Computed values

tetragonal MgSc₄Y (space group P4/mmm), Y-site Hf (HfY), 1 out of 4 | r2SCAN | substitution energy 0.30 eV
triclinic Mo₄S₄Se₃Te (space group P1), S-site As (AsS) (site 1 of 4), 1 out of 8 | r2SCAN+D3(BJ) | substitution energy 1.67 eV
rhombohedral Bi₃SbSeTe₅ (space group R3m), Se-site I (ISe), 1 out of 4 | MACE-MPA-0+D3(BJ) (machine-learned potential) | substitution energy -0.18 eV
orthorhombic AuCTi₃ (space group Cmcm), C-site Si (SiC), 1 out of 6 | HSE06 | substitution energy 3.05 eV